Computed values

According to ωB97X-D3(BJ), gaseous [GaF3]2 (name: gallium trifluoride dimer) has a q_Hirshfeld per Ga atom of 0.73 e, a least positive Hirshfeld partial charge among the fluorine atoms of -0.28 e and a highest q_Hirshfeld among the F atoms of -0.18 e. According to ωB97X-D3(BJ), gaseous [GaH3]2 (name: gallium trihydride dimer) has a q_Hirshfeld per Ga atom of 0.31 e, a least positive Hirshfeld partial charge among the hydrogen atoms of -0.11 e and a highest q_Hirshfeld among the H atoms of -0.09 e.